Crystal & Symmetry & Case & Method & Remark & Result \\
\hline
GaAs & F-43m, #216 & ordered alloy with Se substituting for 1 of 8 As atoms, neutral Ga8As7Se cell of symmetry F-43m, in tension along [111], other stresses relaxed & r²SCAN & - & true axial stress σ_t under 1% tensile strain 0.82 GPa; true axial stress σ_t under 2.5% tensile strain 2.22 GPa; true axial stress σ_t under 5% tensile strain 4.51 GPa; true axial stress σ_t under 7.5% tensile strain 6.76 GPa; true axial stress σ_t under 10% tensile strain 8.63 GPa; true axial stress σ_t under 12.5% tensile strain 9.95 GPa \\
hydroxylated MgO(111) surface with 13.1 bridging OH groups per nm² & - & F atom (bonded to C; accepting an H bond from O; one of 2 alike) of intact adsorbed CF2, coverage 1.09 per nm² & HSE06 ΔSCF on r2SCAN+rVV10 geometries & its lab check passed, but had no case like this; at best metastable, as a reacted form is lower & binding energy E_b of the fluorine 1s level with respect to the vacuum level of the surface without adsorbates (calibrated to one measured line) 688.81 eV \\